PET-MAD-S 1.6 (machine-learned potential) predicts that Cs3RbF8 (Immm) has an E_f of -1.86 eV atom⁻¹.

BEEF-vdW gives MgPtO3 (R3c) a hole conductivity effective mass (directional harmonic mean) of 1.769 m_e.

DFT-LDA gives In2GaTe2Se(100) surface (I4mm) (t_film = 6.3 Å) (remark: doubtful: it includes the strain energy of another functional's geometry) a surface formation energy of 0.46 J m⁻².

PET-MAD-S 1.6 (machine-learned potential) gives a neutral Au-site vacancy in Ta4AuSiC2 (P-6m2) (32-atom supercell, elemental reference states) a ΔEf of 2.27 eV.

GGA-PBEsol gives a neutral As antisite on the Sc site (next to 2 As, 1 S and 3 Te) in Sc8As3Te4S (R-3m) (32-atom simulation cell) a DOS within ~0.4 eV of EF of 0.441 states/eV per atom.

HISS predicts that Mg3Y3IrPt2(10-10) surface (P-62m) (t_film = 6.3 Å) (remark: doubtful) has a DOS within ~0.2 eV of EF of 0.523 states/eV per atom.

GGA-PBEsol gives TiPSe (Immm) (remark: without LO-TO splitting) a highest optical phonon frequency at Γ of 401 cm⁻¹.

optB88-vdW gives a neutral Rb-site vacancy in Rb2TeO2F4 (I4/m) (36-atom simulation cell) a net magnetic moment of the simulation cell (spin only) of 1 μ_B and a maximum local spin moment of 0.122 μ_B.

r²SCAN predicts that a substitutional vanadium impurity at the Ge site in germanium disulfide (I-42d) (1/16 substitution) has a substitution energy E_sub of -1.17 eV.

r²SCAN predicts that a neutral Y vacancy (16-fold site) in YAgAl2 (C2/m) (36-atom cell) has an average nearest-neighbor outward relaxation at the defect site of -0.013 angstrom and a greatest distance moved by any host atom of 0.150 angstrom.

r2SCAN+SOC predicts that BaCu2HfSe4(001) surface (I222) (t_film = 8.5 Å) (remark: doubtful: it includes the strain energy of another functional's geometry) has a surface formation energy of 0.24 J m⁻².

GGA-PBEsol predicts that Hf5ZrCo2 (Cm) has a DOS within ~0.4 eV of EF of 1.144 states/eV per atom and a ΔE_mix vs. Cmcm Zr3Co and Cmcm Hf3Co of 1.033 meV/atom.

r²SCAN predicts that a substitutional Rh impurity at the Co site in LaCoC2 (Amm2) (1/8 substitution) has a substitution energy E_sub of -0.43 eV.

r²SCAN predicts that Eu2CN2Cl2(100) surface (C2/m) (t_film = 4.7 Å) has an ionization energy of 2.63 eV.

r²SCAN predicts that Hf2C (Fd-3m) has a cell volume per atom of 16.5 A^3/atom.

HSE predicts that the (001) surface of MoCo2 (Cmcm) (10.2 Å film) (remark: doubtful: it includes the strain energy of another functional's geometry) has a surface formation energy of -0.06 J m⁻².